First-principles data

Compound & Symmetry & Theory & Closest Au–Ga contact distance [Å] & Closest Au–In contact distance [Å] & Closest Au–Sn contact distance [Å] \\
\hline
Au$_3$InGaSn & P2$_1$/m, No. 11 & r²SCAN & 2.62 & 2.82 & 2.82 \\